Calculated properties

adsorbate-free Pt (111) facet, surface Pt atom (bonded to 9 Pt, and to Si of the adsorbate; 0.1 Å above the adsorbate-free surface's top heavy atom) beside reacted Si2H6 (split into 2 × SiH (on Pt) and 4 × H (on Pt)), θ = 0.94 nm⁻² by r2SCAN ΔSCF on r2SCAN+rVV10 geometries (remark: its lab check passed, but had no case like this; other products may be lower) => Pt 4f7/2 binding energy (referenced to the Fermi level, calibrated to one measured line) 71.50 eV, Pt 4f7/2 chemical shift referenced to the substrate's own Pt 4f7/2 line 0.43 eV, initial-state Pt 4f7/2 chemical shift referenced to the substrate signal 0.03 eV, final-state (screening) contribution to the Pt 4f7/2 binding energy shift from the substrate line 0.40 eV